Calculated properties

PBEsol ΔSCF on r2SCAN+rVV10 geometries gives a surface Ga atom (bonded to 3 O, and to Cl of the adsorbate; 0.2 Å below the adsorbate-free surface's top heavy atom; one of 2 alike) beside reacted BCl3 (split into BCl2 (on Ga and O) and Cl (on Ga)) on adsorbate-free β-Ga2O3(010) (at a coverage of 0.73/nm²) (remark: its lab check passed, but had no case like this; the surface is metastable, as it has a lower form; its calibration, in a metal, may not carry over; other products may be lower) a BE(Ga 2p3/2) relative to E_vac of the surface prior to adsorption (single-line experimental calibration) of 1123.02 eV.

HSE06 ΔSCF on r2SCAN+rVV10 geometries gives a surface Ga atom (bonded to 3 N, and to Cl of the adsorbate; level with the adsorbate-free surface's top heavy atom; one of 2 alike) beside intact adsorbed TiCl4 on bare (10-10) face of GaN (at a coverage of 1.01/nm²) (remark: its lab check passed, but had no case like this; partly dissociated, with a bond stretched by over 18%; its calibration, in a metal, may not carry over) a BE(Ga 2p3/2) relative to E_vac of the surface prior to adsorption (single-line experimental calibration) of 1121.88 eV.